First-principles data

Q: What does PBEsol give for a stepped Rh(100) surface with a single Cu adatom at a close-packed step?
A: The shortest distance to an Rh atom at the bottom of the step is 2.49 Å, the Bader charge at the step's foot is 0.16 e and the Hirshfeld local magnetic moment magnitude at the bottom of the step is 0.00 μ_B.

Q: What does transition-state theory on HSE06-D3(BJ)//r²SCAN+rVV10 with a CCSD(T) cluster correction give for the reaction H2O(g) → OH* + H* (dissociative adsorption) at two bonded surface atoms (bare Ge and bare Ge) on otherwise H-covered Ge(110) (1.36 nm² cell) (remark: r2SCAN+rVV10 missed its lab check on barriers)?
A: The log10 of the number of barrier crossings per second per free site from the gas at 1 Torr, 300 °C is -2.7, the log10 of the number of barrier crossings per second per free site from the gas at 1 Torr, 400 °C is -2.0, the log10 of the number of barrier crossings per second per free site from the gas at 1 Torr, 500 °C is -1.4, the common logarithm of the rate constant in s⁻¹ for the adsorbed reactant to cross the barrier at 300 °C is 2.9, the common logarithm of the rate constant in s⁻¹ for the adsorbed reactant to cross the barrier at 400 °C is 4.3 and the common logarithm of the rate constant in s⁻¹ for the adsorbed reactant to cross the barrier at 500 °C is 5.3.

Q: What does r²SCAN-D4//ωB97X-D3(BJ) give for the ionizing electron–HfH3(SH) collision in the gas phase that yields the HfH3 cation, a neutral SH fragment and 2 free electrons (remark: not checked against measurements)?
A: The thermodynamic threshold energy at 0 K is 11.74 eV.

Task: estimate the HSE06 result for magnesium-doped wurtzite BeO (4.17% of cation sites) (cell and ions relaxed to zero stress, single Be46Mg2O48 SQS cell) (remark: not checked against measurements).
Answer: lattice parameter a 2.710 Å and c-axis lattice parameter 4.387 Å

Q: What does HSE06-D3(BJ)//r²SCAN+rVV10 give for the reaction Si-H* + SiH3(NSi2H6) → Si-SiH3* + disilazane (ligand exchange on a hydrogen-ended surface) on dimerized silicon (100)-(2×1) with one Si–H bond per dimer atom (A_cell = 1.18 nm²) (remark: its k-points omit Γ, so the gap may be too wide)?
A: The slab ε_LUMO referenced to the vacuum level (after the step, any evolved gas removed) is -3.40 eV.

Task: estimate the RPBE on rescaled rev-vdW-DF2 geometries result for B in place of one Zr atom 4.3 Å below the Si-terminated ZrSi2(021) surface (axes c < a < b, B relaxes off the site) (remark: the same calculation in rev-vdW-DF2 missed its lab check on pure metals; metastable, as a structure with a displaced host atom lies lower; reference state: a host atom moved far off its site; reference state: metastable, as the impurity lies lower away from the site).
Answer: E_seg (vs. equivalent site 4.6 Å deep, negative when this site is preferred) -0.37 eV

Task: estimate the r²SCAN+rVV10 result for an unsupported 8-cation-layer HfO2 (001) slab cleaved from the tetragonal P42/nmc phase (Miller indices based on a 3.6 × 3.6 × 5.2 Å unit cell, relaxed in-plane lattice constants, areas taken before relaxation, unpassivated) (remark: not checked against measurements; the film left that phase as it relaxed, and what it became depends on the search).
Answer: average bond length in cation layer 1 from the surface (averaged over both surfaces) 2.064 Å, average bond length in cation layer 2 from the surface (averaged over both surfaces) 2.113 Å, average bond length in cation layer 3 from the surface (averaged over both surfaces) 2.126 Å and average bond length in cation layer 4 from the surface (averaged over both surfaces) 2.125 Å

Q: What does r²SCAN+rVV10 give for an inhibitor layer of p-toluidine (bound by toluidine → C7H8N* + ½ H2) on clean copper (111) surface (surface cell area 1.48 nm², 0.7 molecules nm⁻²)?
A: The average C-Cu distance in the surface bonds is 2.31 Å, the average N-Cu distance in the surface bonds is 2.01 Å, the Bader charge of the largest adsorbed moiety of a molecule, averaged over the molecules is -0.46 e and the Δμz of the cell relative to the uninhibited surface, with z along the outward normal and positive meaning positive end outward is 0.63 e Å.